Computed values

[RPBE] grain-boundary diffusion of Al along the (10-11)[1-210] symmetric tilt boundary of hcp Ru (remark: the same calculation in r2SCAN missed its lab check): segregation energy relative to the most stable site in bulk Ru (negative = favourable) = -0.46 eV